Calculations on ScPd4Ag3 [I4/mmm] with r2SCAN meta-GGA yield a states at the Fermi level of 0.36 per eV per atom.

With r2SCAN meta-GGA, we obtain for RuMn3Ca4Si4 [P-4m2] a states at the Fermi level of 0.27 per eV per atom.

With r2SCAN meta-GGA, we obtain for PuB6 [Pm-3m] a states at the Fermi level of 0.36 per eV per atom.

With r2SCAN meta-GGA, we obtain for Al2SiO [I-42d] a states at the Fermi level of 0.053 per eV per atom.